* tetragonal Ti₂Bi (I4/mmm), point defect Pb_Bi, 1 in 10: r2SCAN meta-GGA a-axis lattice constant 4.137 Å, c-axis length 14.31 Å, ⟨d⟩ from the doped site to its 9 NNs 2.923 Å, change in average atomic volume -0.265 %
* hexagonal MgCuAs (P6₃mc): GGA-PBEsol a-axis lattice constant 4.089 Å, c-axis length 6.683 Å, density 5.585 g/cm^3, ⟨dNN⟩ 2.535 Å, minimum atomic pair distance r_min 2.473 Å
* tetragonal Ti₂IrSi₂ (P4/mbm), point defect Au_Ir, 1 in 8: r2SCAN meta-GGA a-axis lattice constant 6.125 Å, c-axis length 3.904 Å, ⟨d⟩ from the doped site to its 4 NNs 2.444 Å, change in average atomic volume 0.484 %
* L21 Co₂FeSi, point defect As_Fe, 1 in 8: r2SCAN meta-GGA a-axis lattice constant 5.617 Å, ⟨d⟩ from the doped site to its 8 NNs 2.426 Å, change in average atomic volume 0.935 %
* cubic Cu₃AsS₄ (P4̄3m), point defect Fe_Cu, 1 in 12: r2SCAN meta-GGA a-axis lattice constant 5.280 Å, ⟨d⟩ from the doped site to its 4 NNs 2.260 Å, change in average atomic volume 1.160 %
* rhombohedral Rh₂ZnSn₄ (R3̄m), point defect Ga_Zn, 1 in 4: r2SCAN meta-GGA a-axis lattice constant 4.351 Å, c-axis length 26.75 Å, ⟨d⟩ from the doped site to its 2 NNs 2.474 Å, change in average atomic volume 0.386 %
* Ni₄Al, (001) film, about 7 Å thick: GGA-PBEsol a-axis lattice constant 5.518 Å, lattice parameter b 7.804 Å, ⟨dNN⟩ 2.426 Å, thickness between the outermost atoms 5.360 Å
* Na2MnSiO4 (Pc): r2SCAN meta-GGA a-axis lattice constant 5.319 Å, lattice parameter b 5.624 Å, c-axis length 8.741 Å